DFT results

According to r2SCAN+SOC, a HfTi2Al4(101) slab [I4/mmm, #139] (8.3-Å-thick slab) has a DOS near EF (about ±0.2 eV) of 0.746 states/eV per atom.
According to GAM, Hf2Zr3Se7Te3 [P1, #1] has a DOS near EF (about ±0.4 eV) of 0.209 states/eV per atom.